Computed values

intermetallic AuAl (#166); DFT-LDA; average DOS within approximately ±0.2 eV of the Fermi level: 0.334 states/eV per atom; Fermi-surface average of v_F: 10.52 10⁵ m/s; VRH shear modulus G: 28.00 GPa; Young's modulus (Voigt–Reuss–Hill average): 78.37 GPa; elastic stiffness constant C11: 130.3 GPa; elastic stiffness constant C12: 109.3 GPa
titanium niobium nitride Ti₂NbN₃ (#164), (0001) biaxial strain, ε_∥ = +2.4%, ε_⊥ = 0; DFT (PBE); average DOS within approximately ±0.2 eV of the Fermi level: 0.510 states/eV per atom; average in-plane normal stress (+ tensile, − compressive): 13.71 GPa
SiPb (#186), constrained to the SiIn lattice; DFT (PBE); average DOS within approximately ±0.2 eV of the Fermi level: 0.276 states/eV per atom; Fermi-surface average of v_F: 4.979 10⁵ m/s
TaGeSi (Cm), on the lattice of WGeSi; r2SCAN meta-GGA; average DOS within approximately ±0.2 eV of the Fermi level: 0.225 states/eV per atom
aluminum molybdenum nitride AlMoN₂ (#164), at a pressure of 3 GPa; DFT (PBE); average DOS within approximately ±0.2 eV of the Fermi level: 0.286 states/eV per atom; Fermi-surface average of v_F: 6.398 10⁵ m/s
ordered Ge₂.₅Si₁.₅C (#160), (0001) biaxial strain, ε = +3%; DFT (PBE); average DOS within approximately ±0.2 eV of the Fermi level: 0.082 states/eV per atom
Mo₂Ru₂CN₃ (#156); LAK; average DOS within approximately ±0.2 eV of the Fermi level: 0.786 states/eV per atom
GaSb₂P₃ (#119), constrained to the GaAl₂P₃ lattice; DFT (PBEsol); average DOS within approximately ±0.2 eV of the Fermi level: 0.581 states/eV per atom
hafnium tungsten nitride HfWN₂ (#187); PW91+SOC; average DOS within approximately ±0.2 eV of the Fermi level: 0.355 states/eV per atom; Fermi-surface average of v_F: 2.637 10⁵ m/s
FeCoCu (P3m1), on the lattice of FeCoPt; WC; average DOS within approximately ±0.2 eV of the Fermi level: 1.185 states/eV per atom; Fermi-surface average of v_F: 2.202 10⁵ m/s; spin polarization near E_F: -68.66 %; largest atomic spin magnetic moment: 2.596 μB
intermetallic Ta₂WMo₂ (#69), -1.6% [001] uniaxial strain; DFT (PBE); average DOS within approximately ±0.2 eV of the Fermi level: 0.547 states/eV per atom
La (Im-3m); WC; average DOS within approximately ±0.2 eV of the Fermi level: 2.769 states/eV per atom; Fermi-surface average of v_F: 3.181 10⁵ m/s